Simulation summary

Formula, System, Method, Remark, Segregation energy from a substitutional site in bulk Rh (negative if bound) [eV]
Si segregated at the Σ5 (310)[001] symmetric tilt grain boundary in fcc Rh, "most stable interstitial site, solute coverage of 1 atom per 0.91 nm²", DFT (r2SCAN), this method missed its lab check, -0.65
interfacial W in the Rh(111)/Ti-TiN(111) coincidence interface (Ti-terminated TiN), "substituting at the Rh site of greatest compression, areal density one solute per 1.00 nm², 16:13 cell matching, rotation angle 13.9°, TiN in-plane strains of -0.4% and -0.4%", DFT (r2SCAN), "not checked against measurements; an idealized interface, with no sites tried inside the TiN", 0.33